{"formula": "hydroxylated α-cristobalite SiO2(101) (single silanols, 4.9 OH/nm²)", "case": "band of the antisymmetric deformation of CH3 bonded to two Al (2 modes per cell) at the reacting site after the step O-SiMe3* + Al2Me6 → O-Al2Me5* + SiMe4 (earlier: SiMe3(NMe2) binds at O-H and loses NMe2 as HNMe2), 1.6 nm² supercell", "xc": "GGA-PBEsol", "remark": "not checked against measurements; the product may have lower forms; rough, from few k-points", "IIR per cell (in-plane, x + y) [km/mol]": 1.8}
{"formula": "c-In2O3", "case": "substitutional Mo on the In site adjacent to substitutional Mg on the In site, charge +1, spin 1/2, on the In site with 6 O at a mean 2.18 Å and the In site with 6 O at a mean 2.19 Å, about C1 symmetry, nucleus: In with 6 O at 2.12 to 2.29 Å, 3.34 Å from the atom with the most spin", "xc": "PBEsol on HSE06 geometries", "remark": "the sign means little, as η is near 1", "¹¹⁵In nuclear quadrupole coupling constant [MHz]": -114}
{"formula": "wurtzite GaN", "case": "substitutional Sc on the Ga site adjacent to substitutional B on the Ga site, charge +1, spin 1/2, about Cs symmetry, nucleus: N with 3 Ga at 1.94 to 1.96 Å, with the most spin", "xc": "r²SCAN on HSE06 geometries", "remark": "in a test radical the isotropic part was over 25% off the all-electron value", "isotropic part of the nitrogen-14 hyperfine tensor [MHz]": 55.6, "dipolar hyperfine coupling T of ¹⁴N (A∥ = A_iso + 2T) [MHz]": 36.3}
{"formula": "CH3C(CH)O on the (111) surface of platinum", "xc": "r²SCAN+rVV10//rev-vdW-DF2", "remark": "the same calculation in rev-vdW-DF2 missed its lab check", "formation energy referenced to gas-phase CH4, H2O and H2 [eV]": 2.85}
{"formula": "w-AlN", "case": "N self-interstitial adjacent to substitutional Si on the Al site, charge state 0, Cs symmetry", "xc": "RPBE at r²SCAN's lattice", "nitrogen–nitrogen bond distance in the defect centre [Å]": 1.481, "smallest bond length r(Si–N) at the defect centre [Å]": 1.661}
{"formula": "atomic N on the Si-terminated C49-TiSi2(021) surface", "case": "axes a < c < b, 1.2 N atoms/nm², most stable site", "xc": "r²SCAN+rVV10 on rescaled rev-vdW-DF2 geometries", "remark": "the same calculation in rev-vdW-DF2 missed its lab check on pure metals; the real surface would probably be partly covered by its own adatoms", "E_ads(N) vs. NH3(g) − 3/2 H2(g) (exothermic if < 0) [eV]": -0.38}
{"formula": "amorphous Ga-Zn oxide (Ga:Zn = 1:1)", "case": "Ga atom (bonded to 4 O; 3.40 Å from the defect) at an O vacancy (charge 0; the missing O was bonded to 1 Ga and 2 Zn; nearest metals Ga at 1.4 Å, Zn at 1.5 Å, Zn at 1.8 Å, Ga at 3.3 Å and Ga at 3.4 Å)", "xc": "LAK on r²SCAN geometries", "remark": "such values missed their lab check; a learned potential made the glass", "⁷¹Ga quadrupole coupling constant (C_Q) [MHz]": 13.4}
{"formula": "reactant complex of the gas-phase abstraction Co(tmeda)Cl2 + OH → Co(CH3N(CH2)CH2CH2N(CH3)CH3)Cl2 + H2O", "case": "triplet; tmeda: tetramethylethylenediamine", "xc": "ωB97X-D3(BJ)", "remark": "spin-contaminated", "S − S(separated reactants) at 298 K and 1 bar [J/(mol K)]": -177.5, "Co–O distance for the extra bond between the two reactants [Å]": 1.77, "Mayer bond order of the additional Co–O bond between the two reactants": 1.09, "net charge of the first reactant fragment from Hirshfeld population analysis [e]": 0.20, "net spin population on the first reactant fragment": 1.89}
{"formula": "pre-reactive complex in the gas-phase reaction of Si(OCH3)3(CH2CH2CH3) with SiCl(OSiH3)3 to give SiCl(OCH3)2(CH2CH2CH3) and Si(OCH3)(OSiH3)3", "case": "singlet; second reactant: a molecular model of a chloride; surface modeled: silica", "xc": "r²SCAN-D4//ωB97X-D3(BJ)", "remark": "not checked against measurements", "ΔH_298 with respect to the isolated reactants [kJ/mol]": -34.4}
{"formula": "aqueous-phase Si–N bond breaking by H3PO4 in silicon nitride modeled by the SiF3-NHSiH3 cluster", "case": "plus 4 explicit H2O, etchant conc. 1 M, proceeding associatively on a path other than the lowest found", "xc": "ωB97M-V/C-PCM//B3LYP-D4", "remark": "this method missed its lab check; rough, as a constrained structure stands in for a saddle; ωB97M-V's Si-N barriers are far below those from measured etch rates", "maximum Gibbs energy rise from the reactants or any minimum to a later transition state at 25 °C [kJ/mol]": 51.2}
{"formula": "rutile GeO2", "case": "substitutional N on the O site adjacent to substitutional As on the Ge site, charge +1, spin 1/2, about Cs symmetry, nucleus: Ge with 5 O at 1.86 to 1.88 Å and 1 N at 1.97 Å, 1.97 Å from the atom with the most spin", "xc": "PBEsol on HSE06 geometries", "remark": "the isotropic part lacks core polarization", "isotropic ⁷³Ge hyperfine constant [MHz]": 10.7, "⁷³Ge dipolar hyperfine constant T (A∥ = a_iso + 2T) [MHz]": 0.29}
{"formula": "interstitial H near the interface of Si3N4 on Si(111)", "case": "0.6 Å into the amorphous Si3N4 from interface 1, bonded to 1 N at charge +1, bonded to 1 Si at charge -1, Fermi level at the VBM of Si, against H2 molecules", "xc": "r²SCAN", "remark": "one site in one model; its rebonding leaves an atom further out short of a bond; not checked against measurements", "E^f (q = 0) [eV]": 1.46}
{"formula": "bare β-Si3N4(0001)", "case": "Si atom (in F3Si; bonded to 3 F, and to N of the surface) of reacted SiF4 (split into F3Si (on N and Si) and F (on Si)), coverage 0.67 per nm²", "xc": "HSE06 ΔSCF on r²SCAN+rVV10 geometries", "remark": "its lab check passed, but had no case like this; the surface is metastable, as it has a lower form; other products may be lower", "Si 2p3/2 binding energy (referenced to the vacuum level of the adsorbate-free surface, calibrated to one measured line) [eV]": 110.45, "Si 2p3/2 chemical shift referenced to the substrate's own Si 2p3/2 line [eV]": 3.64}
{"formula": "amorphous In-Ga-Zn oxide (In:Ga:Zn = 1:4:1)", "case": "Ga atom (bonded to 4 O; 3.49 Å from the defect) at an O vacancy holding one H (charge -1; as H on metal; the missing O was bonded to 1 In, 1 Ga and 1 Zn; nearest metals Ga at 1.7 Å, In at 2.0 Å, Zn at 2.2 Å, Ga at 3.2 Å and Ga at 3.7 Å)", "xc": "LAK on r²SCAN geometries", "remark": "such values missed their lab check; a learned potential made the glass; metals trap two of the electrons, and in HSE06 such forms are almost never as stable as charge +1", "⁷¹Ga quadrupole coupling constant (C_Q) [MHz]": -14.7}
{"formula": "copper diffusion along the Σ11 (332)[1-10] symmetric tilt grain boundary in face-centered cubic aluminum", "xc": "GGA-PBEsol", "remark": "the same calculation in r2SCAN missed its lab check", "energy barrier for migration along [1-10] of the pair formed by Cu on an Al site and an Al vacancy [eV]": 0.52, "energy barrier for migration along [11-3] of the pair formed by Cu on an Al site and an Al vacancy [eV]": 0.93, "Cu interstitial/interstitialcy migration energy, [1-10] direction [eV]": 0.58}
{"formula": "tetragonal ZrSiO4", "sg": "I41/amd", "case": "substitutional Al on the Si site, N↑ − N↓ equivalent to 1 μB at q = 0 and 0 μB at q = -1", "xc": "HISS", "remark": "the same atoms are lower as another defect; from an extrapolated curve; such barriers missed their lab check, and real ones can be far lower", "Eb,p (classical, CC diagram, q = -1 before capture) [eV]": 0.01, "nonradiative hole capture barrier in the Marcus approximation, charge state -1 before capture [eV]": 0.01}